Fe₃CoSi₄ (space group R3, #146), +3.6% biaxial strain in the (0001) plane, other dimensions held
functional: HSE06 hybrid DFT
net magnetic moment μ: 0.63 μ_B/atom